| Formula | Symmetry | Theory | Remark | Highest Γ-point phonon frequency [cm-1] |
|---|---|---|---|---|
| rhombohedral NiCuTe2 | R-3m, No. 166 | PET-OMat-S (machine-learned potential) | without LO-TO splitting | 181 |
| Zn4GeSiO8 | I-4 | GGA-PBEsol | without LO-TO splitting | 877 |